Computed values

With r²SCAN on r²SCAN+rVV10 geometries, we obtain for a C atom (in C6H18N3Zr; bonded to 3 H and N; one of 6 alike) of reacted Zr(NMe2)4 (split into C6H18FN3Zr (with F from the slab, on O and Si) and C2H6N (on Si)) on α-cristobalite SiO₂(101) slab with a surface F density of 4.9 atoms/nm² (coverage = 0.61/nm2) (remark: other products may be lower) a ground-state QTAIM charge of C of 0.30 e, a Q_Bader of C (final state, incl. core-hole charge) of -0.77 e, a Bader electron gain ΔN of the adsorbate in response to core ionization (overestimates the transferred charge) of 0.12 and a difference between the highest and lowest initial-state C 1s shifts of like atoms of 0.66 eV. With r²SCAN on r²SCAN+rVV10 geometries, we obtain for a C atom (in C4H10Ga; bonded to 2 H, C and Ga; one of 2 alike) of the adsorbed product of the step O-H* + GaEt3 → O-GaEt2* + C2H6 on (1̄11)-oriented monoclinic HfO₂ after surface hydroxylation (2.3 × 10¹⁴ terminal and 2.3 × 10¹⁴ bridging OH groups/cm²) (coverage = 0.76/nm2) (remark: the product may have lower forms) a ground-state QTAIM charge of C of -0.32 e, a Q_Bader of C (final state, incl. core-hole charge) of -1.17 e, a Bader electron gain ΔN of the adsorbate in response to core ionization (overestimates the transferred charge) of 0.14 and a difference between the highest and lowest initial-state C 1s shifts of like atoms of 0.35 eV.